CaPd6As4 (P-6m2), Zn substituting for As (9-fold site), 1 in 12 | HSE06 (remark: doubtful: it includes the strain energy of another functional's geometry) | substitution energy: -0.75 eV
IrPd2Zn5 (I4/mmm) | PET-OMat-S (machine-learned potential) | lowest optical phonon at the zone centre (negative if imaginary): 81.86 cm⁻¹